## C1 Mo2 N1 Ta2 (P-3m1)
DFT-HSE06 results
mean density of states in a window of roughly ±0.2 eV centred on EF: 0.447 states/eV per atom

## Cs1 Cu1 F3(100) surface (I4/mcm), slab thickness = 6.5 Å
rev-vdW-DF2 results
remark: doubtful
mean density of states in a window of roughly ±0.2 eV centred on EF: 0.218 states/eV per atom

## Mg4Pd2Ag3 (P-3m1), (10-10) surface, 3.9 Å film
AM05 results
remark: doubtful
mean density of states in a window of roughly ±0.2 eV centred on EF: 0.292 states/eV per atom

## Ti4IrAu (P4/mmm), (110) surface, 6.4 Å film
DFT-r2SCAN results
mean density of states in a window of roughly ±0.2 eV centred on EF: 1.235 states/eV per atom

## Co1 Ge1 La1 N1(100) surface (P4/nmm), slab thickness = 3.8 Å
DFT-r2SCAN results
mean density of states in a window of roughly ±0.2 eV centred on EF: 0.336 states/eV per atom
near-EF spin polarization: -0.05 %
maximum local spin moment: 1.401 Bohr magnetons

## Al1 N1 Ni1 Sc1(100) surface (P4/nmm), slab thickness = 5.0 Å
DFT-PBEsol results
mean density of states in a window of roughly ±0.2 eV centred on EF: 0.820 states/eV per atom

## TiMo8 (C2/m), (010) surface, 8.8 Å film
DFT-PBEsol results
mean density of states in a window of roughly ±0.2 eV centred on EF: 0.867 states/eV per atom

## TiNbVIr (F-43m), (110) surface, 6.5 Å film
HSE12s results
mean density of states in a window of roughly ±0.2 eV centred on EF: 0.651 states/eV per atom

## La2 Mg1(100) surface (Cmcm), slab thickness = 5.7 Å
HSE12s results
mean density of states in a window of roughly ±0.2 eV centred on EF: 1.227 states/eV per atom

## Ga2 Mg6 Mn1(10-10) surface (P-62m), slab thickness = 6.9 Å
DFT-PBEsol results
remark: not the ground state
mean density of states in a window of roughly ±0.2 eV centred on EF: 0.704 states/eV per atom
near-EF spin polarization: -37.84 %
maximum local spin moment: 3.495 Bohr magnetons

## TaGe (P213), (001) surface, 10.2 Å film
HSE12 results
mean density of states in a window of roughly ±0.2 eV centred on EF: 0.236 states/eV per atom

## Au4Si (I-42m)
DFT-HSE06 results
mean density of states in a window of roughly ±0.2 eV centred on EF: 0.085 states/eV per atom

## ScW (P4/nmm), (101) surface, 11.8 Å film
DFT-HSE06 results
mean density of states in a window of roughly ±0.2 eV centred on EF: 0.797 states/eV per atom

## Ca1 Ga1 Sc1 Zn1(110) surface (F-43m), slab thickness = 4.9 Å
DFT-HSE06 results
mean density of states in a window of roughly ±0.2 eV centred on EF: 0.525 states/eV per atom

## Hf1 Rh3 Zr2(001) surface (Immm), slab thickness = 14.9 Å
DFT-PBEsol results
mean density of states in a window of roughly ±0.2 eV centred on EF: 0.558 states/eV per atom

## Cu3Au-type MnPd3(111) surface, slab thickness = 11.1 Å
DFT-HSE06 results
remark: doubtful
mean density of states in a window of roughly ±0.2 eV centred on EF: 0.408 states/eV per atom